Calculated properties

Task: estimate the rev-vdW-DF2 result for PH3 adsorbed on Ni-terminated δ-Ni2Si(100) (axes b < a < c) (remark: this method missed its lab check on binding energies).
Answer: Gibbs free energy change on adsorption (harmonic) at 200 °C and 10 Pa -0.38 eV, Gibbs free energy change on adsorption (harmonic) at 300 °C and 10 Pa -0.16 eV and Gibbs free energy change on adsorption (harmonic) at 400 °C and 10 Pa 0.06 eV

Q: What does ωB97M-V/SMD//B3LYP-D4 give for the aqueous cleavage of the Sn-O bond of Sn(OH)3-OGa(OH)2(H2O) (a cluster model of an oxide of In, Ga, Zn or Sn, such as IGZO or ITO) by HCl (via initial addition of the incoming ligand to the metal, 1 M etchant as a preformed complex, 3 added explicit waters) (remark: this method missed its lab check; includes the metal's uptake of water; the metal may hold too few waters; forms with a further bridge, which can be much lower, were left out)?
A: The ΔG_RC relative to isolated reactants (T = 25 °C) is -87.2 kJ mol⁻¹, the ΔG‡(TS1) vs. separated reactants (Sn–Cl formation, 25 °C) is -49.6 kJ mol⁻¹, the free energy of intermediate 1 (bond not yet cleaved, new ligand other than water bound to the metal) at 25 °C with respect to the separated reactants is -76.5 kJ mol⁻¹, the TS2 free energy vs. free reactants (2 H transfers, 25 °C) is -64.0 kJ mol⁻¹, the relative free energy of the bond-intact second intermediate bearing a new non-aqua ligand on the metal (25 °C, sum of isolated reactants set to zero) is -107.9 kJ mol⁻¹ and the ΔG(separated reactants → Sn-O cleavage TS3) at 25 °C is -56.1 kJ mol⁻¹.

Q: What does rev-vdW-DF2 give for pseudomorphic Os on clean Ta-terminated θ-TaN(0001) (remark: the same calculation in r2SCAN+rVV10 missed its lab check on wetting)?
A: The differential formation energy per atom of monolayer 1, unstrained bulk metal reference (wetting if negative) is -0.07 eV, the ΔE per atom for adding monolayer 2 from unstrained bulk metal is 0.54 eV, the ΔE per atom for adding monolayer 3 from unstrained bulk metal is 0.20 eV, the change in surface energy on adding the first monolayer, relative to the bulk metal is -0.14 J m⁻² and the adsorption energy per atom of the first monolayer, free-atom reference (positive = exothermic) is 8.78 eV.

Q: What does ωB97M-V//ωB97X-D3(BJ) give for the reaction Hf(CF3)Cl3⁺(g, rearranged) → Hf(CF3)Cl2(g) + Cl⁺(g) (remark: not checked against measurements)?
A: The fragmentation energy at 0 K is 8.57 eV.

Task: estimate the HSE06-D3//r2SCAN+rVV10 result for EtSH adsorbed on bare wurtzite ZnO(10-10) (coverage 0.75 × 10¹⁴ cm⁻², molecular state) (remark: not checked against measurements; at best metastable, as a reacted form is lower in r2SCAN+rVV10).
Answer: ΔE_ads (negative means binding) -1.21 eV

Q: What does r2SCAN+rVV10 give for polar orthorhombic (Pca21) ZrO2 with Gd on 6.25% of the cation sites and compensating vacancies on 1.56% of the O sites ((001) film, -3% biaxial strain, Zr30Gd2O63 SQS cell, homogeneous polarization switching with polar and spacer layers interchanged) (remark: 4f levels left out)?
A: The transition-state cell volume normalized per cation site is 32.97 Å³ and the computed band gap E_g (at the transition state) is 4.24 eV.

Task: estimate the transition-state theory on rev-vdW-DF2//r2SCAN+rVV10 (no better than guessing on published processes) result for the initial uptake of tricarbonyl(trimethylenemethane)ruthenium with no inhibitor on bare Ru(0001) versus amorphous SiO2 with 4.1 Si-CH3 per nm² (partial pressure of the precursor: 10 Pa) (remark: this method missed its lab check on sticking probabilities; first steps on ideal surfaces, not a film's selectivity; one patch of a glass that a learned potential made; the slab may have a lower form; this approach missed its lab check on selectivity; uptake on Ru(0001) may be too high; uptake on methylated SiO2 may be too low).
Answer: log10 of the uptake rate on Ru(0001) over that on methylated SiO2 (150 °C) 19.4, log10 of the uptake rate on Ru(0001) over that on methylated SiO2 (250 °C) 16.1 and log10 of the uptake rate on Ru(0001) over that on methylated SiO2 (350 °C) 13.8

Task: estimate the r2SCAN+rVV10 result for a Si atom (in C7H9O2Si; bonded to 2 O and C, and to O of the surface) of the adsorbed product of the step O-SiPh(OMe)2* + H2O → O-SiPh(OH)(OMe)* + MeOH (earlier: SiPh(OMe)3 binds at O-H and loses OMe as MeOH) on amorphous SiO2 with 4.1 OH groups/nm² (coverage = 0.69/nm2) (remark: one small patch, and a learned potential made the glass; the surface is metastable, as it has a lower form; the product may have lower forms).
Answer: shortest Si–O bond length 1.62 Å, length of the longest silicon–oxygen bond 1.65 Å, Si–C bond length 1.83 Å, interatomic distance of the Si-O bond (adsorbate to substrate) 1.65 Å and height along the surface normal, measured from the adsorbate-free slab's topmost heavy atom 0.7 Å